Calculations on a (100) slab of AgIBr₂ (space group C2/m, no. 12) (7.4 Å thick) with DFT-PBEsol yield a surface energy of 0.08 J/m2.
With r2SCAN+rVV10, we obtain for a (110) slab of L10 VRh (3.8 Å thick) a surface energy of 3.05 J/m2.
With PET-MAD-S 1.6 (machine-learned potential), we obtain for the (100) surface of SrMg2Zn2 (space group I4/mmm) (13.3 Å film) a surface energy of 0.79 J/m2.
With DFT-r2SCAN, we obtain for a (010) slab of LiC₂HO₂ (space group P1̄, no. 2) (4.7 Å thick) a surface energy of 0.33 J/m2.
Calculations on a (100) slab of Ti₃MoIr₂ (space group Cmmm, no. 65) (8.7 Å thick) with SG4 (remark: doubtful: it includes the strain energy of another functional's geometry) yield a surface energy of 2.78 J/m2.
With MS-PBEl, we obtain for a (010) slab of Mg₂GeO₄ (space group Pbam, no. 55) (9.0 Å thick) a surface energy of 1.19 J/m2.
Calculations on a (110) slab of RhCu₄Zn₅ (space group P4/mmm, no. 123) (8.3 Å thick) with r2SCAN+SOC (remark: doubtful: it includes the strain energy of another functional's geometry) yield a surface energy of 1.42 J/m2.
With PET-MAD-S 1.6 (machine-learned potential), we obtain for a (010) slab of Tl₂HfSe₃ (space group P2₁/m, no. 11) (5.9 Å thick) a surface energy of 0.45 J/m2.
Calculations on a (001) slab of rock-salt AgCl (16.3 Å thick) with TPSS (remark: doubtful: it includes the strain energy of another functional's geometry) yield a surface energy of 0.10 J/m2.
Calculations on a (112̄0) slab of Ge₃C (space group R3̄m, no. 166) (7.3 Å thick) with DFT-PBEsol yield a surface energy of 0.79 J/m2.
Calculations on a (100) slab of CaPt₂GaSi (space group P4/nmm, no. 129) (6.2 Å thick) with r2SCAN+D3(BJ)-ATM yield a surface energy of 1.29 J/m2.
With DFT-HSE06, we obtain for a (101) slab of MnGaSi (space group I4/mmm, no. 139) (8.7 Å thick) (remark: doubtful: it includes the strain energy of another functional's geometry) a surface energy of 0.73 J/m2.
With PET-OMAD-S (machine-learned potential), we obtain for the (010) surface of InGaAl2P2Sb2 (space group Cm) (4.1 Å film) a surface energy of 0.48 J/m2.
With DFT-r2SCAN, we obtain for the (110) surface of DyVO4 (space group I41/amd) (5.0 Å film) a surface energy of 0.81 J/m2.
Calculations on a (110) slab of TiWB₂ (space group Amm2, no. 38) (6.6 Å thick) with DFT-r2SCAN (remark: doubtful: it includes the strain energy of another functional's geometry) yield a surface energy of 3.28 J/m2.
Calculations on a (010) slab of Hf₂Ni₂GaBi (space group I4̄2d, no. 122) (8.5 Å thick) with PET-OMat-S (machine-learned potential) yield a surface energy of 1.55 J/m2.